Within harmonic transition-state theory on RPBE//rev-vdW-DF2, the loss of one H atom from adsorbed Rh(CH$_{2}$CHCH$_{2}$)(CO)$_{2}$ to the Rh(211) surface, leaving Rh(CH$_{2}$CHCH)(CO)$_{2}$* and H*, at a CH$_{2}$CHCH$_{2}$ precoverage of 1.9 per nm² (surface cell area 1.07 nm²) (remark: the layer rearranges into a higher form than its reference, and a lower one may exist; may be too fast, as any rise to the separated fragments isn't counted) is found to have a log10 of the forward rate constant in s⁻¹ (200 °C) of 9.0, a log10 of the forward rate constant in s⁻¹ (300 °C) of 9.6 and a log10 of the forward rate constant in s⁻¹ (400 °C) of 10.0.